Simulation summary

r2SCAN+rVV10 predicts that orthorhombic GaOBr (Pca2_1, no. 29) has a density of 4.35 g/cm³, an energy above competing phases of 5 meV/atom and a cohesive energy of 4.05 eV/atom. r2SCAN+D4 gives monoclinic ScGe2F7 (C2, no. 5) a density of 3.58 g/cm³ and an energy above competing phases of 17 meV/atom. DFT-r2SCAN predicts that hexagonal Th2ScSi6 (P6/mmm, no. 191) has a density of 6.42 g/cm³, an energy above competing phases of 95 meV/atom, a cohesive energy of 5.40 eV/atom and a states at Fermi level of 0.48 per eV per atom. DFT-r2SCAN predicts that KNb3Sn2Bi2 (Fmmm) has a density of 7.61 g/cm³, an energy above competing phases of 5 meV/atom, a cohesive energy of 4.15 eV/atom and a states at Fermi level of 0.29 per eV per atom. DFT-PBEsol gives Sc2Tl2C (P-3m1) a density of 8.71 g/cm³ and a states at Fermi level of 0.52 per eV per atom. DFT-PBEsol predicts that Mo3B2 (Cmmm) has a density of 9.15 g/cm³ and a states at Fermi level of 0.48 per eV per atom. Experiment gives Mo3B2 (P4/mbm) a density of 9.08 g/cm³ (X-ray density from lattice constants). DFT-r2SCAN gives orthorhombic Gd2IrPtH4 (Amm2, no. 38) a density of 11.52 g/cm³, an energy above competing phases of 33 meV/atom, a cohesive energy of 4.53 eV/atom and a states at Fermi level of 0.22 per eV per atom. DFT-r2SCAN gives rhombohedral NaAsF6 a density of 3.24 g/cm³, an energy above competing phases of -184 meV/atom and a cohesive energy of 3.74 eV/atom.